First-principles data

Formula & Space group & Case & Method & Remark & Result \\
\hline
single Nb atom on freestanding 1T-SnS2 monolayer with one S vacancy in the top S layer & - & - & r2SCAN+rVV10 & not checked against measurements; may not be converged; a trap on the path costs more to leave; from below, a trap on the path costs more to leave & barrier to pass through the sheet from where it lands (from above) 0.29 eV; barrier to pass through the sheet from where it lands (from below) 1.12 eV \\
gas-phase abstraction Co(tmeda)Cl2 + O → Co(CH3N(CH2)CH2CH2N(CH3)CH3)Cl2 + OH & - & tmeda: tetramethylethylenediamine & ωB97M-V//ωB97X-D3(BJ) & - & Eckart tunneling factor at the highest transition state (100 °C, quartet path) 1; Eckart tunneling factor at the highest transition state (200 °C, quartet path) 1; Eckart tunneling factor at the highest transition state (300 °C, quartet path) 1; Eckart tunneling factor at the highest transition state (400 °C, quartet path) 1 \\
BiSbTe3 & P2/m, #10 & Pt_{i}, ordered alloy & DD-RSH-CAM & - & distance from the Pt atom to its nearest neighbour, Sb (charge 0) 2.55 Å \\
α-cristobalite SiO2(101) with 4.9 single silanols per nm² & - & band of the O-H stretch of hydrogen-bonded OH bonded to Si (the lower in wavenumber of 2 such; one mode per cell) at the reacting site before the step Sn-O-H* + HfCl4 → Sn-O-HfCl3* + HCl (earlier: SnCl4 binds at O-H and loses Cl as HCl, then H2O replaces the grafted group's Cl with OH, releasing HCl (three times)), 1.6 nm² cell & GGA-PBEsol & not checked against measurements; rough, from few k-points & infrared intensity (per cell, summed over both in-plane directions) 2100 km/mol \\
TiSi2O6 in non-crystalline form & - & one CO2 molecule & r2SCAN on r2SCAN+rVV10 geometries & not checked against measurements; a learned potential made the glass; for the intact gas, which may also react with the glass; in some cells counted from a lower form of the glass & barrier to permeation (highest point of the easiest path through the glass, relative to the free gas, median over 5 cells) 1.19 eV; barrier to diffusion (highest point of the easiest path through the glass, relative to the lowest site, median over 5 cells) 1.46 eV \\
gas-phase dissociation PtCp2 → PtCp + Cp & - & - & r2SCAN-D4//ωB97X-D3(BJ) & not checked against measurements & bond dissociation energy at 0 K 3.26 eV \\
a-GaZnO (Ga:Zn = 5:1) & - & Ga atom (with a share of the trapped electrons; neighbours O at 1.85, 1.94, 2.01 and 2.19 Å; nearest metal Ga at 2.49 Å; 1.51 Å from the defect) at an O vacancy (charge 0; the missing O was bonded to 3 Ga; nearest metals Ga at 1.5 Å, Ga at 1.5 Å, Ga at 2.0 Å, Ga at 3.2 Å and Zn at 3.3 Å) & HSE06 on r2SCAN geometries & such values missed their lab check; a learned potential made the glass & quadrupole coupling C_Q of ⁷¹Ga -30.3 MHz; field-gradient asymmetry η 0.40 \\
interstitial Ge in OH-containing a-SiO2 at one OH group per six Si & - & q = 0, average of the lowest-energy sites of the cells & HSE06 on r2SCAN geometries & not checked against measurements; the glass is a bond-switching model & solution energy (against a free Ge atom) -2.38 eV \\
Ge(100)-(2×1), with one OH and one H on each dimer, and every OH on the same side of the row & - & band of the N-C stretch of CH3 bonded to N (mixed with the N-C stretch of CH2 bonded to C and N; the higher in wavenumber of 2 such; 3 modes per cell) at the reacting site after the step O-H* + Hf(NEtMe)4 → O-Hf(NEtMe)3* + HNEtMe, 1.3 nm² cell & GGA-PBEsol & not checked against measurements; the product may have lower forms & infrared intensity (per cell, field normal to the surface) 34 km/mol \\
ZrO2 with the tetragonal P42/nmc structure & - & in-plane lattice fixed to the polar phase's (011) plane at -1% biaxial strain, most stable orientation of this phase & LDA & the same calculation in r2SCAN+rVV10 missed its lab check & energy relative to the polar Pca21 film 8.3 meV per formula unit \\
H diffusing outward at the hexagonal MoSi2(10-11) surface with Si termination & - & hydrogen at 1.4 atoms per nm², moving from its lowest energy minimum at depths of 2.15 to 4.3 Å to its lowest at depths up to 2.15 Å & RPBE on rescaled rev-vdW-DF2 geometries & not checked against measurements; not the effective barrier, as the route passes a lower minimum that would trap the atom & energy of the saddle point relative to the starting site (without zero-point energy) 0.11 eV \\
amorphous In-Ga oxide (In:Ga = 2:1) & - & In atom (bonded to 6 O at 2.11 to 2.39 Å), defect-free, quenched sample 5 & r2SCAN with semicore states & such values missed their lab check, which had only other elements; a learned potential made the glass & quadrupole coupling C_Q of ¹¹⁵In -165 MHz \\
a-InZnO (In:Zn = 5:1) & - & O atom (bonded to 4 In; 2.91 Å from the defect) at an O vacancy with one H 3.7 Å away (charge -1; as H on metal; the missing O was bonded to 3 In; the metals nearest to the vacant site are In at 1.9 Å, In at 2.0 Å, In at 2.4 Å, In at 2.7 Å and Zn at 4.0 Å) & HSE06 on r2SCAN geometries & such values missed their lab check; a learned potential made the glass; the structure isn't a minimum in HSE06; it may ionize in a larger cell; metals trap two of the electrons, and in HSE06 such forms are almost never as stable as charge +1; the sign means little, as η is near 1 & quadrupole coupling C_Q of ¹⁷O -1.34 MHz \\
adsorbate-free TiN(100) & - & ordered monolayer of the sulfonic acid C6H6O3S (R-SO3H → RSO3* + ½ H2, R = phenyl), 3.74 molecules/nm², 1 per cell & rev-vdW-DF2 & this kind of calculation missed its lab check; such changes were mostly too negative & change in work function on coating 0.45 eV \\
A-lanthanum oxide & - & (O_{i} + O_{i}) complex, charge -2, at a 6-fold site of O, C1 symmetry, local vibrational mode: the 5th highest of 6, mostly of atoms other than the defect's O and O & r²SCAN & its lab check passed, but had no case like this; may lie within the host's longitudinal optical band & harmonic wavenumber 567 cm-1 \\
bilayer of H-MoSeTe (Se-Mo-Te from the bottom) in AbA BaB stacking & - & stacking listed bottom to top, anions in uppercase & HSE06 on r2SCAN+rVV10 geometries & not checked against measurements & valence band maximum relative to the vacuum above (at K) -4.396 eV; share of the valence band maximum on layer 1 from the bottom 99 %; share of the valence band maximum on layer 2 from the bottom 1 %; conduction band minimum relative to the vacuum above (at K) -3.369 eV; share of the conduction band minimum on layer 1 from the bottom 0.00 %; share of the conduction band minimum on layer 2 from the bottom 100 % \\
NbAl3 & I4/mmm & Cd on Al's site, the lowest of the inequivalent sites, rich limits set by the pure elements or spontaneous vacancies, ignoring other compounds & r²SCAN & not checked against measurements & solution energy (Nb-rich, Cd from bulk Cd) 0.64 eV; solution energy (Al-rich, Cd from bulk Cd) 1.28 eV \\
reaction Si2H6* → 2 SiH3* on Co/Si-terminated CoSi(100) precovered with 2.6 acac per nm² & - & 1.56 nm² cell, acac: acetylacetonate & r2SCAN+rVV10//rev-vdW-DF2 & the same calculation in rev-vdW-DF2 missed its lab check on clean surfaces' barriers; the barrier may be too high, as the path starts above the reactants' lowest state; the slab's lower magnetic state isn't used; the clean surface's cell may differ in width & energy of the transition state less that on the clean surface, both relative to the gas 2.60 eV \\
a-InGaZnO4 model prepared by cooling at 3 K/ps & - & 24 In atoms, pristine structure from quench run 6 & r²SCAN & not checked against measurements; a learned potential made the glass & mean initial-state In 1s binding-energy shift (of the 13 bonded to 5 O, relative to the mean of all) 0.09 eV; mean initial-state In 1s binding-energy shift (of the 10 bonded to 6 O, relative to the mean of all) -0.16 eV \\
SiHCl2(ads) on TaSi2(10-12) (Si-term., 7.9 CH3/nm² preadsorbed) & - & simulation cell of 1.53 nm² in the surface plane & rev-vdW-DF2 & this method missed its lab check on clean surfaces; the surface itself rearranges; the layer rearranges into a higher form than its reference, and a lower one may exist; an adsorbed state may be short-lived; the layer has a lower arrangement that the search missed & formation energy (against HCl(g), SiH4(g) and H2(g)) -1.75 eV; change in adsorption energy from the clean surface (positive if weaker) 0.71 eV \\
diffusion of the pair of substitutional S and a vacancy on Si sites in bulk MnP-type NiSi & - & - & RPBE & not checked against measurements & migration barrier 1.37 eV \\
InGaZnO4 (space group R3m) with 4% Hf substitution on the In sublattice (4.9×10²⁰ cm⁻³) & - & Ga and Zn in separate layers, periodic neutral dopants, undoped r2SCAN lattice, site symmetry 3m, no SOC & LAK on r2SCAN geometries & the same calculation in HSE06 missed its lab check; another form is close in energy, and other methods may prefer it & computed change in the band gap on doping (between the host-like band edges) 0.018 eV \\
Si-Cl bond cleavage in Si(SiH3)3-Cl (cluster model of halogen-etched Si) by aqueous OH⁻ & - & direct mechanism with no adduct intermediate, 2 additional explicit waters, etchant concentration 1 mol/L & PBE0-D3(BJ)/SMD//B3LYP-D4 & this method missed its lab check; no saddle was found, so a constrained structure stands in for it & Gibbs energy of the transition state relative to the separated reactants (Si-O forms, Si-Cl breaks and H transfer, 25 °C) 38.0 kJ/mol \\
atomic H adsorbed on Si-terminated MnP-type RhSi(011) (axes b < a < c) precovered with 4.4 PF3 per nm² & - & simulation cell of 1.58 nm² in the surface plane & RPBE//rev-vdW-DF2 & the same calculation in rev-vdW-DF2 missed its lab check on clean surfaces & formation energy (against H2(g)) -0.05 eV; change in adsorption energy from the clean surface (positive if weaker) 0.17 eV \\
Si4O5N2 on (001) silicon & - & Si atom (bonded to 1 H at 1.67 Å and 4 Si at 2.34 to 2.47 Å; bonded to the added H; 6.5 Å into the Si from the interface) at interstitial H (charge -1; 7.4 Å into the Si from the interface) in a stack & r2SCAN ΔSCF on HSE06 geometries & atoms' shifts narrowly missed their lab check; one small model of the interface; the frozen core made Si's shifts 12% too large in test molecules & core-level Si 2p binding-energy shift (relative to the same atom without the defect) -0.46 eV \\
α-alumina & R-3c, #167 & Ca_{Al}, net charge +1, spin quantum number 1, approx. C1 local symmetry & DD-PBE0 on HSE06 geometries & - & net spin on all the Al atoms -0.04 electrons; net spin on all the Ca atoms 0.03 electrons; net spin on all the O atoms 2.01 electrons \\
zircon (ZrSiO4) & - & (V_{O} + V_{Si}) complex, charge -1, spin 1/2, about C1 symmetry, nucleus: Zr with 8 O at 1.92 to 2.38 Å, 4.51 Å from the atom with the most spin & HSE & this charge is never the stable one; the isotropic part lacks core polarization & axial ⁹¹Zr hyperfine coupling b (A∥ = a + 2b) -0.69 MHz \\
clean InAs(001) beta2(2x4) & - & reaction AsH2C(CH3)3(g) → AsHC(CH3)3* + H* (dissociative adsorption) at the two atoms of one dimer (bare As and bare As), for a top dimer in a 2.96 nm² periodic cell & r2SCAN+rVV10 & not checked against measurements; the adsorbed state is at another site & adsorption energy before reaction (negative if bound) -1.02 eV \\
reaction ZrCp2Cl2* → ZrCp2Cl* + Cl* on Al-terminated D023-ZrAl3(110) & - & - & RPBE//rev-vdW-DF2 & this method puts whole depositions too far uphill & reaction energy (each species adsorbed separately) -0.30 eV \\
gallium arsenide & - & (As_{Ga} + Be_{Ga}) complex, charge -1, atom: Be with 4 As at 2.29 Å, part of the defect & r2SCAN ΔSCF & such values missed their lab check, which had only other elements; one k-point can split like atoms by about 0.3 eV; functionals differ on Be's initial-state shifts; less sure, as charge may have moved towards the hole & final-state (screening) part of the Be 1s shift (relative to Be on Ga's site at charge -1) -0.02 eV \\
bulk SrF2 crystal & Fm-3m & etch reaction SrF2(s) + 2 PEt3(g) → SrF2(PEt3)2(g) & rev-vdW-DF2//r2SCAN+rVV10 & only r2SCAN+rVV10 has a lab check's verdict & overall reaction energy per atom removed 2.76 eV \\
individual Ag atom on an uncovered MgO(100) substrate & - & - & transition-state theory on HSE06//r2SCAN+rVV10 with r2SCAN+rVV10's prefactor & the same calculation in r2SCAN+rVV10 missed its lab check on barriers; only a scale, as the barrier is under 3 kT & rate per path of hopping in the easiest direction (400 °C) 5.7e+10 s⁻¹ \\